According to optB86b-vdW, an AbA-CaC-AbA heterostack of bilayer MoS2 beneath monolayer WS2 (stacking written from the bottom layer up, anion sites capitalized, lattice mismatch fully accommodated by strain) (remark: not checked against measurements) has a valence band maximum relative to the vacuum above of -5.529 eV and a conduction band minimum relative to the vacuum above of -4.415 eV.

At the DFT (LDA) level, a 4-layer stack of MoS2 in AbA BcB CaC AbA stacking (sites lettered from the bottom, anions in capitals) (remark: not checked against measurements) shows a valence band maximum relative to the vacuum above of -5.537 eV and a conduction band minimum relative to the vacuum above of -4.717 eV.

At the rev-vdW-DF2 level, PtSe2 on HfS2 (antiparallel heterobilayer, AbC BaC stacking) (stacking written from the bottom layer up, anion sites capitalized, lattice mismatch fully accommodated by strain) (remark: not checked against measurements) shows a valence band maximum relative to the vacuum above of -5.761 eV and a conduction band minimum relative to the vacuum above of -5.417 eV.

At the DFT (LDA) level, a 5-layer stack of WSe2 in AbA CaC BcB AbA BaB stacking (anion positions in capital letters, lowest atomic plane first) (remark: not checked against measurements) shows a valence band maximum relative to the vacuum above of -4.966 eV and a conduction band minimum relative to the vacuum above of -4.051 eV.

According to rev-vdW-DF2 with spin-orbit coupling, a parallel bilayer of BN in Ab Bc stacking (under a vertical pressure of 8 GPa, sites lettered from the bottom, anions in capitals) (remark: not checked against measurements) has a valence band maximum relative to the vacuum above (at K) of -5.794 eV, a share of the valence band maximum on layer 1 from the bottom of 100 %, a share of the valence band maximum on layer 2 from the bottom of 0.00 %, a conduction band minimum relative to the vacuum above (at M) of -1.496 eV, a share of the conduction band minimum on layer 1 from the bottom of 28 % and a share of the conduction band minimum on layer 2 from the bottom of 72 %.

At the HSE06 on r2SCAN+rVV10 geometries level, a 5-layer stack of WS2 in AbA BaB CbC BaB AbA stacking (sites lettered from the bottom, anions in capitals) (remark: not checked against measurements) shows a valence band maximum relative to the vacuum above (at Γ) of -5.543 eV, a share of the valence band maximum on layer 1 from the bottom of 6 %, a share of the valence band maximum on layer 2 from the bottom of 26 %, a share of the valence band maximum on layer 3 from the bottom of 35 %, a share of the valence band maximum on layer 4 from the bottom of 26 % and a share of the valence band maximum on layer 5 from the bottom of 6 %.

According to r2SCAN+rVV10, 1L-SnTe in the SnS-type phase (-2% equibiaxial strain, relaxation seeded with a polar structure) (remark: not checked against measurements) has a valence band maximum relative to the vacuum above (at 0.80 of the way from Γ to X) of -3.883 eV and a conduction band minimum relative to the vacuum above (at 0.83 of the way from Γ to Y) of -3.302 eV.

According to PBEsol with spin-orbit coupling, an α-In2Se3-type In2S3 monolayer (relaxed from an initially polar configuration at a biaxial strain of +4%, lower cations in fourfold and upper cations in sixfold coordination) (remark: not checked against measurements) has a valence band maximum relative to the vacuum above (at K) of -7.053 eV and a conduction band minimum relative to the vacuum above (at Γ) of -6.164 eV.